Calculated properties

Formula & Symmetry & Case & experiment & Functional & Remark & Result \\
\hline
F2O3Sn4 & R3, rhombohedral & - & - & r²SCAN+rVV10 & - & formation energy from the elements -1.65 eV atom⁻¹ \\
Ca3Hf2N4 & P-3m1 & - & - & DFT (r2SCAN) & - & net magnetization 0.00 μB/atom \\
FGa3HO6Sc2 & P2/m, monoclinic & - & - & DFT (r2SCAN) & - & crystal density 3.56 g cm⁻³; decomposition energy (negative if stable) 50 meV/atom; cohesive energy of the solid 5.41 eV atom⁻¹ \\
ruthenium aluminum silicide (Ru4AlSi3) & P4/mmm, tetragonal & - & - & DFT (r2SCAN) & - & formation energy from the elements -0.73 eV atom⁻¹ \\
lithium beryllium tin telluride (Li2BeSnTe4) & I-42m, tetragonal & (211)-oriented surface & - & r²SCAN+rVV10 & - & surface energy per unit area 0.48 J/m² \\
cubic ZnIn2S4 & Fd-3m & bands: hse06, direction: fastest, kelvin: 300, field: 100, length: 50, height: 0.7 & - & ensemble Monte Carlo (on r²SCAN's valleys corrected by HSE06, with an input set by hand) & with an input chosen by hand & maximum electron drift velocity 1.87 10⁷ cm/s; field strength at which the electron drift velocity rises to 90% of its maximum 48 kV/cm; electric field at peak electron drift velocity 65 kV/cm; percentage fall in electron velocity from its maximum on doubling the field 27 %; electron drift velocity vd at E = 100 kV/cm 1.56 10⁷ cm/s; ensemble-averaged electron energy at a field strength of 100 kV/cm 0.584 eV \\
TaW2B & Cmcm & (150) surface & - & DFT (r2SCAN) & - & surface energy per unit area 3.87 J/m² \\
InSbSe & P3m1 & - & - & r²SCAN+rVV10 & - & crystal density 5.55 g cm⁻³; decomposition energy (negative if stable) 27 meV/atom; cohesive energy of the solid 3.12 eV atom⁻¹ \\
Ag2AsO10PTi2 & Pna21, orthorhombic & - & - & hybrid DFT (HSE06) & - & calculated min. direct gap 4.07 eV \\
MgZrFe4 intermetallic & F-43m, cubic & - & - & DFT (PBEsol) & - & ρel-ph (T = 300 K, lowest-resistivity direction) 22.03 micro-ohm cm; mean spin polarisation of the phonon-limited current -24 %; abs(mean current spin polarization), e–ph scattering only 24 %; maximum current spin polarization in any direction (electron–phonon scattering only) 24 % \\
Hg2KMo2NbSe4Te2 & Cm, monoclinic & - & - & r²SCAN+rVV10 & - & crystal density 7.40 g cm⁻³; decomposition energy (negative if stable) 33 meV/atom; cohesive energy of the solid 3.74 eV atom⁻¹ \\
ferroselite (iron diselenide) & - & - & density = 7.21 g/cm³ (ferroselite) & DFT (r2SCAN) & - & crystal density 7.19 g cm⁻³; decomposition energy (negative if stable) 21 meV/atom; cohesive energy of the solid 3.54 eV atom⁻¹ \\
strontium gold germanide (SrAu2Ge2) & I4/mmm, tetragonal & - & - & DFT (r2SCAN) & - & incompressibility 78 GPa \\
VPd2 & Immm & j: 0.8, double counting: fixed, bands: r2scan, kelvin: 600 & - & r²SCAN+DMFT at 600 K with J = 0.8 eV and a fixed double counting & - & relative change in resistivity for a tenfold reduction in the assumed scattering rate 53 % \\
Ta3NbMo2C2N4 & P3m1 & gap: HSE06 & - & Meep, on r²SCAN & - & mask-induced best-focus difference between two pitches 4.7 nm; contrast of the reticle's dense line/space pattern 96.3 % \\
molybdenum aluminum germanide (Mo3Al2Ge4) & C222, orthorhombic & - & - & DFT (r2SCAN) & - & atomic volume 15.0 Å³ per atom \\